DFT results

IrPt2PdSi4 (space group Pm), Ge substituting for Si (site 4 of 4), 6.25% Ge by revTPSS -> density of states N(E) averaged over approximately EF ± 0.4 eV 0.238 states/eV per atom
tetragonal Rh6WMg (space group P4/mmm, no. 123) by LDA -> density of states N(E) averaged over approximately EF ± 0.4 eV 0.870 states/eV per atom
orthorhombic TaTi3Ge2Si6 (space group C222, no. 21), neutral titanium vacancy (V_{Ti}) (next to 4 Ge and 6 Si), supercell of 48 atoms by HISS -> density of states N(E) averaged over approximately EF ± 0.4 eV 0.217 states/eV per atom
cubic NiBa2SbO6 (space group Fm-3m, no. 225), tin dopant on an antimony site (Sn_{Sb}), 1 of 4 replaced by r²SCAN -> density of states N(E) averaged over approximately EF ± 0.4 eV 0.188 states/eV per atom
B2 VRu (space group Pm-3m), Ni substituting for V, 1 in 16 by HSE06 -> density of states N(E) averaged over approximately EF ± 0.4 eV 0.769 states/eV per atom
rhombohedral Mg3Ca4 (space group R-3, no. 148), neutral calcium vacancy (V_{Ca}) (next to 2 Ca and 6 Mg), supercell of 28 atoms by PBEsol -> density of states N(E) averaged over approximately EF ± 0.4 eV 0.919 states/eV per atom
tetragonal In2Cu5Ti (space group P4/mmm, no. 123) by HSE06 -> density of states N(E) averaged over approximately EF ± 0.4 eV 0.316 states/eV per atom
trigonal AlNiSc (space group P31m, no. 157), neutral nickel vacancy (V_{Ni}) (9-fold site), supercell of 27 atoms by LDA -> density of states N(E) averaged over approximately EF ± 0.4 eV 0.716 states/eV per atom
trigonal ZrHfC2 (space group P3m1, no. 156), scandium dopant on a zirconium site (Sc_{Zr}) (site 2 of 3), 1 of 9 replaced by r2SCAN+rVV10 -> density of states N(E) averaged over approximately EF ± 0.4 eV 0.151 states/eV per atom
AlB2-type NbB2 (space group P6/mmm, no. 191), aluminum dopant on a boron site (Al_{B}), with 6.25% aluminum by PBEsol -> density of states N(E) averaged over approximately EF ± 0.4 eV 0.321 states/eV per atom
Mo2GaC MAX phase (space group P63/mmc), Ag substituting for Mo, 6.25% Ag by HISS -> density of states N(E) averaged over approximately EF ± 0.4 eV 0.371 states/eV per atom
ScTiSi (space group P4/nmm) by AM05 -> density of states N(E) averaged over approximately EF ± 0.4 eV 0.926 states/eV per atom
tetragonal SnAg2Au9 (space group P4/mmm, no. 123), neutral silver vacancy (V_{Ag}), supercell of 24 atoms by vdW-DF3-opt1 -> density of states N(E) averaged over approximately EF ± 0.4 eV 0.361 states/eV per atom
Hf4AuZnC2 (space group P-6m2), neutral Zn-on-Hf antisite (site 1 of 2), 32-atom cell by r2SCAN+SOC -> density of states N(E) averaged over approximately EF ± 0.4 eV 0.543 states/eV per atom
cubic Al7Ag (space group Fm-3m, no. 225), tin dopant on an aluminum site (Sn_{Al}) (next to 2 Ag and 10 Al), 1 of 28 replaced by r2SCAN+D3(BJ) -> density of states N(E) averaged over approximately EF ± 0.4 eV 0.315 states/eV per atom
monoclinic Cu2Ag3La2 (space group C2/m, no. 12), lead dopant on a silver site (Pb_{Ag}) (11-fold site), 1 of 12 replaced by PBEsol -> density of states N(E) averaged over approximately EF ± 0.4 eV 0.596 states/eV per atom